Calculated properties

Within PBE+D3(BJ), a neutral S antisite on the Nb site (S_Nb) in NbMoS4 (space group No. 187) (24-atom simulation cell) is found to have a N(E) within ~0.4 eV of EF of 0.205 states/eV per atom.